Calculated properties

We ran HSE06 on r2SCAN+rVV10 geometries on a coherent, periodic (111) multilayer of perovskite-phase SrTiO3 and BaTiO3 (3 and 1 cation planes in turn, stress-free, space group Cm) (remark: not checked against measurements) and found that its theoretical VBM–CBM gap is 3.51 eV. We ran HISS on the H-decorated Hf_In defect in the near-interface region of a-Al2O3 on bixbyite In2O3(001) (3.7 Å past interface 1 into the bixbyite In2O3) (remark: one site in one model; not checked against measurements) and found that its BE w.r.t. free H atom (E_F at bixbyite In2O3 VB edge, positive = bound) is 5.12 eV, its E_b vs. free H atom (E_F = E_v + E_g/2 in bixbyite In2O3, > 0 if bound) is 3.35 eV and its energy gain on capture of a neutral H atom from vacuum (Fermi level at the CBM of In2O3 in the bixbyite structure, positive if exothermic) is 1.57 eV. When the ligand transfer F* + SiHCl(CH3)2 → Cl* + SiHF(CH3)2, which hands Cl to a top Zr atom (originally bonded to 6 F) on β-ZrF4(-111) slab (surface area of 1.80 nm² per cell) is calculated with r2SCAN+rVV10, the new chlorine–zirconium bond length in the product is 2.33 angstrom. When the reaction Si-O + H2S → Si-SH + H-O of one molecule with one Si-O bond in amorphous SiO2 (at one 1.64 Å bond picked for a low product, with the attacked Si bonded to 4 O, and the leaving O to 2 Si at an angle of 128° to the bond) is calculated with r2SCAN on r2SCAN+rVV10 geometries (remark: the same calculation in r2SCAN+rVV10 missed its lab check on reaction energies; a learned potential made the glass), the energy of reaction from the separated gas molecule and glass, negative when energetically favored is 0.25 eV. We ran harmonic transition-state theory on optB88-vdW//rev-vdW-DF2 on the reaction Ru(C2H5)Cp(CO)2* + H* → Ru(C2H5)(CO)2* + CpH* on Ru(0001) precovered with 7.5 H per nm² (1.59 nm² cell) (remark: the same calculation in rev-vdW-DF2 missed its lab check on clean surfaces' barriers; a lower path, on which other bonds change too, may exist; DFT didn't follow the whole path; may be too fast, as any rise to the separated fragments isn't counted) and found that its log₁₀(k_1/s⁻¹), forward step, per site with θ = 1 for each adsorbed reactant, T = 200 °C is -2.4, its log₁₀(k_1/s⁻¹), forward step, per site with θ = 1 for each adsorbed reactant, T = 300 °C is 0.5 and its log₁₀(k_1/s⁻¹), forward step, per site with θ = 1 for each adsorbed reactant, T = 400 °C is 2.5. When the gas-phase reaction GaH2(NMe2) → GaH + HNMe2 is calculated with PBE0-D3(BJ), the imaginary frequency of the transition state (absolute value) is 1374 cm⁻¹, the interatomic distance between gallium and hydrogen in the transition state, for the bond that breaks is 1.631 angstrom, the interatomic distance between gallium and nitrogen in the transition state, for the bond that breaks is 2.011 angstrom and the r‡(N···H), forming is 1.548 angstrom. When Pt on Si's site in TiSi (Pnma) is calculated with RPBE (remark: not checked against measurements), the formation energy relative to the most stable Pt site in the extreme Ti-rich limit, where a native defect has zero formation energy is 0.00 eV, the formation energy relative to the most stable Pt site in the extreme Si-rich limit, where a native defect has zero formation energy is 2.33 eV and the relative formation energy of Pt (most stable site = 0) at chemical potentials midway between the two limits is 0.00 eV. We ran B3LYP-D4/C-PCM with no outer waters on the [Ru(C2H6O7P2)(H2O)4]⁺ cation in water (octahedral, doublet, ligand bound by 2 phosphoryl O, protonated at alcohol O and phosphoryl O ×2; ligand, in any protonation state: 1-hydroxyethane-1,1-diphosphonate) and found that its shortest bond length from Ru to the ligand's phosphoryl O is 2.011 Å, its longest bond length from Ru to the ligand's phosphoryl O is 2.016 Å, its length of the shortest Ru–OH₂ bond is 2.061 angstrom and its maximum Ru–O(water) bond length is 2.099 angstrom.